{"compound": "barium thorium sulfide Ba2ThS6", "space_group": "P4_2/nmc, No. 137", "system": "(100) face, 8.2 Å film", "method": "GGA-PBEsol", "ionization energy [eV]": 4.26}
{"compound": "rhombohedral perovskite AlLaO3", "system": "Al-site Ag, 1 in 8", "method": "r²SCAN", "ΔE_sub [eV]": 10.23}
{"compound": "Zn6Mg2S7Se", "space_group": "Pm, No. 6", "system": "S-site As (site 1 of 7), 1 in 14", "method": "GGA-PBEsol", "remark": "doubtful", "total magnetic moment per cell [μB]": 0.333, "largest local magnetic moment (spin contribution) [μB]": 0.106}
{"compound": "Hf-Ag compound HfAg8", "space_group": "I4/mmm, No. 139", "method": "MACE-MPA-0 (machine-learned potential)", "elastic stiffness constant C44 [GPa]": 44.77, "maximum zone-centre vibrational frequency of the computational cell [cm-1]": 137.9, "Poisson's ratio ν_H in the Hill approximation": 0.365, "polycrystalline longitudinal sound velocity [km/s]": 3.450, "transverse sound velocity v_t of the polycrystalline aggregate [km/s]": 1.588, "Θ_D (elastic) [K]": 202.2}
{"compound": "(11-20) GaIn3PSb3 surface", "space_group": "R3m, No. 160", "system": "6.6 Å film", "method": "r²SCAN", "γ_surf [J/m²]": 0.50}
{"compound": "Sc3Ga", "space_group": "P63/mmc", "system": "(0001) surface, 9.8 Å film", "method": "r²SCAN+SOC", "γ_surf [J/m²]": 1.30}
{"compound": "rubidium lanthanum sulfide RbLaS2", "space_group": "R-3m, No. 166", "system": "(11-20) face, 4.3 Å film", "method": "r²SCAN", "E_vac − E_CBM [eV]": 1.51}
{"compound": "(110) Nb2Hf3C3N2 surface", "space_group": "I4/mmm, No. 139", "system": "9.0 Å film", "method": "HSEsol", "density of states N(E) averaged over approximately E_F ± 0.2 eV [states/eV per atom]": 0.210}
{"compound": "Fe-Ni-Al compound FeNi4Al3", "space_group": "Cmmm, No. 65", "method": "HSE", "remark": "not the ground state", "density of states N(E) averaged over approximately E_F ± 0.4 eV [states/eV per atom]": 0.279, "degree of spin polarisation around E_F [%]": -9.67, "largest local magnetic moment (spin contribution) [μB]": 3.344}
{"compound": "CaNi2Ga2", "space_group": "I4/mmm", "system": "neutral Ga vacancy, 25-atom cell, from the pure elements", "method": "PET-OMat-S (machine-learned potential)", "defect formation energy [eV]": 1.80}
{"compound": "AgNCO", "space_group": "P2_1/m, No. 11", "method": "DD-RSH-CAM", "calculated largest energy gap near the Fermi level [eV]": 4.750, "calculated highest occupied to lowest unoccupied eigenvalue gap [eV]": 4.750}
{"compound": "Sn2Au3AgS4Te2", "space_group": "P1, No. 1", "method": "GGA-PBEsol", "remark": "doubtful: the cell and its end members may not have kept one structure", "mixing energy relative to Ag2SnS2Te and Au2SnS2Te in the Cmc21 structure [meV atom⁻¹]": 10.93}
{"compound": "Cr2TeO6", "system": "(001) film, about 9 Å thick", "method": "GGA-PBEsol", "magnetization M [μB/atom]": 0.44}
{"compound": "rubidium osmium fluoride Rb2OsF6", "space_group": "Fm-3m, No. 225", "system": "(111) face, 14.9 Å film", "method": "r²SCAN", "remark": "doubtful: the run may have ended in a false, metastable or unconverged electronic or spin state", "E_vac − E_F [eV]": 3.91}
{"compound": "alpha-SnF2", "space_group": "C2/c, No. 15", "method": "DD-RSH-CAM", "calculated largest energy gap near the Fermi level [eV]": 5.059, "calculated highest occupied to lowest unoccupied eigenvalue gap [eV]": 5.059}
{"compound": "AuCsSe2S", "space_group": "C2/c, No. 15", "method": "sX-LDA", "calculated E_gap [eV]": 2.07}
{"compound": "CaMn4Ge6", "space_group": "I-42m", "system": "(100) surface, 9.5 Å film", "method": "r²SCAN", "remark": "doubtful: it includes the strain energy of another functional's geometry", "γ_surf [J/m²]": 1.03}
{"compound": "NaNb3O8", "space_group": "Ibam", "system": "W substituting for Nb (8-fold site), 1 in 6", "method": "LAK", "total magnetic moment per cell [μB]": 1, "largest local magnetic moment (spin contribution) [μB]": 0.776}
{"compound": "V-Al compound V5Al", "space_group": "Cmmm, No. 65", "method": "r²SCAN+D3(BJ)", "average volume per atom [Å3/atom]": 13.3}
{"compound": "8H-ZnS", "space_group": "P6_3mc, No. 186", "system": "S-site Bi (site 1 of 4), 1 in 32", "method": "r²SCAN", "cell length a [Å]": 3.822, "c-axis lattice parameter [Å]": 25.14, "⟨d_NN⟩ (dopant site, 4-fold coordination) [Å]": 2.593, "change in average atomic volume [%]": 1.529}
{"compound": "ZnK4AsP", "space_group": "R3m, No. 160", "method": "LDA", "conduction-band effective mass [m0]": 0.24}
{"compound": "Rb-Mg-Bi compound RbMgBi", "space_group": "P4/nmm, No. 129", "method": "OFR2", "average volume per atom [Å3/atom]": 34.7}
{"compound": "Mg-Ti-Ir-Ga compound MgTiIrGa", "space_group": "F-43m, No. 216", "system": "(110) face, 10.9 Å film", "method": "GGA-PBEsol", "E_vac − E_F [eV]": 4.05}
{"compound": "Rb2NaRhBr6", "space_group": "P-3m1", "system": "(10-10) surface, 12.7 Å film", "method": "HSE", "calculated E_gap [eV]": 3.23}